Calculations on orthorhombic perovskite SmScO3 with r2SCAN0 yield an incompressibility of 186 GPa.

Calculations on corundum-type Ti2O3 [R-3c] with revPBE+D3 yield a lattice parameter a of 5.065 angstrom and a c of 13.839 angstrom. Experimentally, Ti2O3 (R-3c) has a = 5.15, c = 13.61 Å (α-Al2O3 type).